DFT results

compound & system & theory & remark & energy relative to adsorbed F [eV] \\
\hline
subsurface F interstitial at the Si-terminated PtSi(011) surface & axes b < a < c, the most weakly bound atom of an adsorbed layer of 10.1 F atoms/nm² (8 per cell), with the others left on the surface, most stable site up to 2.37 Å deep & r2SCAN+rVV10 on rescaled rev-vdW-DF2 geometries & the same calculation in rev-vdW-DF2 missed its lab check on pure metals; the layer reconstructs the surface, and other reconstructions may be lower; metastable, as a structure with a displaced host atom lies lower; reference state: metastable, as a structure with a displaced host atom lies lower & 3.05 \\
Al/Ru-terminated RuAl(110) with F in a subsurface interstitial position & the most weakly bound atom of an adsorbed layer of 5.3 F atoms/nm² (4 per cell), with the others left on the surface, most stable site up to 2.15 Å deep & r2SCAN+rVV10 on rescaled rev-vdW-DF2 geometries & the same calculation in rev-vdW-DF2 missed its lab check on pure metals; the slab may have a lower magnetic state & 4.37 \\
subsurface F interstitial at the Si-terminated IrSi(011) surface & axes b < a < c, the most weakly bound atom of an adsorbed layer of 5.1 F atoms/nm² (4 per cell), with the others left on the surface, most stable site 2.15 to 4.3 Å deep & r2SCAN+rVV10 on rescaled rev-vdW-DF2 geometries & the same calculation in rev-vdW-DF2 missed its lab check on pure metals; a whole plane shifted sideways, so it may depend on the slab's size & 4.86 \\